TiSi [Cmmm, No. 65] by PET-MAD-S 1.6 (machine-learned potential) (remark: without LO-TO splitting) → highest zone-center phonon frequency 364 cm⁻¹
FePt [Pm-3m, No. 221] by PBEsol (remark: not the ground state) → density 15.26 g/cm³, mean distance to the nearest neighbour 2.608 Å, lattice constant a 3.011 Å, mean distance from the Fe site to its 8 nearest neighbours 2.608 Å [observed: FePt (tetraferroplatinum, tetragonal, P4/mmm): density 15.16 g/cm³]
Si$_5$Ge$_3$ [P-43m, No. 215] by PBEsol → bulk modulus 84 GPa
GaAlB$_2$N$_4$ [Cm, No. 8], +1.5% uniaxial strain parallel to [001] by PBEsol → lowest optical phonon at the zone centre (negative if imaginary) 187.8 cm⁻¹, mean electronic relative permittivity 5.191, long-wavelength refractive index (mean over directions) 2.278